Computed values

| crystal | symmetry | method | remark | excess enthalpy over a mechanical mixture of C2/m MnPt5 and C2/m MnPd5 [meV per atom] | ν (Hill average) | polycrystalline P-wave velocity [km s⁻¹] | transverse elastic wave velocity in the polycrystal [km s⁻¹] | elastic Debye temperature θD [K] |
|---|---|---|---|---|---|---|---|---|
| Mn-Pd-Pt compound MnPdPt4 | C2/m | PBEsol | not the ground state | -0.501 | 0.355 | 4.379 | 2.078 | 284.5 |